Simulation summary

r2SCAN+rVV10 gives ZrO(CO3) in Amm2 a lowest optical vibration of 205 cm⁻¹, a highest vibration at Γ, with the longitudinal shift of 1648 cm⁻¹ and a total width of the hyperbolic ranges of 613 cm⁻¹.
DFT-r2SCAN gives KNaAl2Te4 in I422 (remark: without LO-TO splitting) a top optical phonon of 343 cm-1.
phonons alone in PBEsol, at 300 K predicts that cesium platinum phosphide (CsPt₄P₂) in No. 65 has a mean free path of electrons at 300 K of 8.4 nm.
DFT-r2SCAN gives Ti₃Rh₅ intermetallic in No. 11 a root-mean-square Fermi velocity of 2.49 10⁵ m/s.
DFT-r2SCAN gives Nb₂GeAs in No. 187 a density of 7.93 g/cm³, a cohesive energy of 5.37 eV/atom and a states at Fermi level of 0.81 per eV per atom.
HSE06 with spin-orbit coupling gives AgHg2Te2I in Imm2 a Rashba coefficient of the valence edge in HSE06 of 0.54 eV Å, an overall share of the conduction edge's spins on one axis in HSE06 of 64 %, an excess of the least direct gap over the band gap with spin-orbit coupling in HSE06 of 0.00 eV, an overall share of the valence edge's spins on one axis in HSE06 of 98 % and a valley splitting of the valence edge in HSE06 of 0.000 meV.
r2SCAN, for one domain at 0 K predicts that KTbCr2O8 in P212121 has a size of the longitudinal piezoelectric coefficient d along c of 0.0 pC/N.
DFT-r2SCAN gives Sr6GaGe in Amm2 a density of 3.29 g/cm³, an energy above competing phases of 55 meV/atom and a states at Fermi level of 0.83 per eV per atom.
r2SCAN+rVV10, averaged at 300 K predicts that InMg₂Te₂I₃ in No. 156 has a mean hole mass of 1.54 mₑ.
G0W0 from r2SCAN (with r2SCAN's spin-orbit coupling added) predicts that GaSi3P in Cc has a computed least direct gap by G0W0 with spin-orbit coupling of 1.88 eV and a computed excess of the least direct gap over the band gap by G0W0 with spin-orbit coupling of 0.53 eV.
r2SCAN+rVV10 predicts that barium copper phosphide (BaCuP) in No. 187 has a density of 5.61 g/cm³, an energy above competing phases of -57 meV/atom and a cohesive energy of 4.20 eV/atom.
DFT-HSE06 gives thallium tin fluoride (Tl₂SnF₆) in No. 164 a computed least direct gap of 5.44 eV.
DFT-PBEsol predicts that ScReAl intermetallic in No. 74 has a density of 8.49 g/cm³ and a states at Fermi level of 0.72 per eV per atom.
DD-r2SCANH with spin-orbit coupling predicts that AgCs₂PS₄ in No. 5 has a computed band gap of 4.60 eV.
at 1064 nm, r2SCAN carried to HSE06's gap by Miller's rule gives CaB₆N₆Cl₂ in No. 143 (wavelength: 1064) a largest phase-matched effective d at 1064 nm of 5.87 pm/V, a phase-matched d²/n³ at 1064 nm of 5.57 pm²/V², a powder's d at 1064 nm of 4.41 pm/V and a largest d for like polarisations at 1064 nm of 6.39 pm/V.
AMSET (r2SCAN's bands fitted to HSE06's, with spin-orbit coupling) gives lutetium silver cadmium telluride (LuAgCd₂Te₄) in No. 121 (temperature: 300, bands: hse06, carriers: electrons, doping: 19) a mobility of electrons at 300 K by AMSET along the second-best axis of 156 cm²/(V s), a share of polar phonons in the pure crystal's scattering of electrons at 300 K of 97 %, a rate at which polar phonons scatter electrons in the pure crystal at 300 K of 50.5 per ps, a conductivity with 10¹⁹ electrons per cm³ at 300 K by AMSET of 356 S/cm and a Seebeck coefficient with 10¹⁹ electrons per cm³ at 300 K by AMSET of -138 μV/K.